{"compound": "tetragonal SrAg2GaS4", "space_group": "I-42m", "method": "DFT (r2SCAN)", "crystallographic density Dx [g cm⁻³]": 4.78}
{"compound": "SrCuS2", "space_group": "Cmcm", "method": "DFT (r2SCAN)", "remark": "metallic, and in good metals electrons carry most of the heat", "B/G": 2.19, "vl [km/s]": 4.66, "shear sound velocity [km/s]": 2.48, "Debye-averaged speed of sound [km/s]": 2.77, "Debye temperature (ΘD) [K]": 290, "minimum lattice contribution to the thermal conductivity [W/m·K]": 0.66}
{"compound": "tetragonal La2Mn3IrSi4", "space_group": "P-4m2", "method": "DFT (r2SCAN)", "average Bader volume of La [Å³]": 20.8, "average Bader volume of Mn [Å³]": 13.7, "average Bader volume of Ir [Å³]": 23.4, "average Bader volume of Si [Å³]": 19.0}
{"compound": "Ba3As2P4O16", "space_group": "C2/c", "method": "DFT (r2SCAN)", "average Bader volume of Ba [Å³]": 24.3, "average Bader volume of As [Å³]": 16.8, "average Bader volume of P [Å³]": 2.9, "average Bader volume of O [Å³]": 16.0}
{"compound": "orthorhombic Ag5BiTe4", "space_group": "Pmmn", "method": "r2SCAN+rVV10", "average Bader volume of Ag [Å³]": 20.5, "average Bader volume of Bi [Å³]": 26.3, "average Bader volume of Te [Å³]": 32.5}
{"compound": "L21 Co2VSn", "method": "DFT (r2SCAN)", "ΔEf [eV/atom]": -0.1}
{"compound": "tetragonal Ti6C2O", "space_group": "P42/mnm", "method": "DFT (r2SCAN)", "reflectance (λ = 450 nm) [%]": 47, "reflectance (λ = 550 nm) [%]": 47, "reflectance (λ = 633 nm) [%]": 47, "reflectance (λ = 650 nm) [%]": 47}
{"compound": "cubic Li6CrH8", "space_group": "Fm-3m", "method": "DFT (r2SCAN)", "electric field gradient Vzz at Li [×10²¹ V/m²]": 0.06, "EFG asymmetry parameter η at the Li site": 0.48, "Li quadrupolar coupling constant CQ (absolute value) [MHz]": 0.056, "max. NQR freq. (Li) [MHz]": 0.029, "electric field gradient Vzz at Cr [×10²¹ V/m²]": 0.00}
{"compound": "hexagonal CsK4CuAs2", "space_group": "P63/mmc", "method": "r2SCAN+rVV10", "electron DOS effective mass [m_0]": 0.26, "Nc at 300 K [cm⁻³]": 3.3e+18, "energy offset of the second conduction band from the first [eV]": 0.82, "hole effective mass mh* [m_0]": 7.7, "mh* (DOS) [m_0]": 17, "effective valence band density of states (300 K) [cm⁻³]": 1.7e+21}
{"compound": "tetragonal Ca4Rh2Ag", "space_group": "I4/mmm", "method": "DFT (r2SCAN)", "imaginary dielectric function ε2 (interband only) at 0.5 eV": 36, "imaginary dielectric function ε2 (interband only) at 0.75 eV": 38, "imaginary dielectric function ε2 (interband only) at 1 eV": 24, "imaginary dielectric function ε2 (interband only) at 1.25 eV": 27, "imaginary dielectric function ε2 (interband only) at 1.5 eV": 16, "imaginary dielectric function ε2 (interband only) at 2 eV": 11}
{"compound": "HoGa3", "space_group": "P63/mmc", "method": "DFT (r2SCAN)", "energy width ΔE of the hyperbolic window [eV]": 0.00, "average interband ε₂ between 800 and 2500 nm": 59}
{"compound": "Sr2Zn2Ga", "space_group": "C2/c", "method": "DFT (r2SCAN)", "Zn quadrupolar coupling constant CQ (absolute value) [MHz]": 9.36, "max. NQR freq. (Zn) [MHz]": 2.58, "electric field gradient Vzz at Ga [×10²¹ V/m²]": -1.43, "EFG asymmetry parameter η at the Ga site": 0.23, "Ga quadrupolar coupling constant CQ (absolute value) [MHz]": 5.92, "max. NQR freq. (Ga) [MHz]": 2.98}
{"compound": "hexagonal Ca6Ir5Al7", "space_group": "P63/mcm", "method": "DFT (r2SCAN)", "perceptual lightness L*": 74, "a*": 3, "b*": -1, "chroma C*": 3}
{"compound": "tetragonal Gd5AgS8", "space_group": "I-4", "method": "DFT (r2SCAN)", "total magnetic moment per atom [μB/atom]": 0.5}
{"compound": "tetragonal FeAu4", "space_group": "I4/mmm", "method": "DFT (r2SCAN)", "Drude plasma energy ħΩ_p [eV]": 6.87, "rms Fermi velocity ⟨v_F²⟩^(1/2) [×10⁵ m/s]": 8.43, "ρ0 × λ [×10⁻¹⁶ Ω m²]": 10.2, "ωp,min [eV]": 6.46, "plasma frequency along the direction where it is highest [eV]": 7.06, "ρλ along the most favorable axis [×10⁻¹⁶ Ω m²]": 9.02}
{"compound": "orthorhombic MgRuB", "space_group": "Fddd", "method": "DFT (r2SCAN)", "calculated band gap [eV]": 0.0}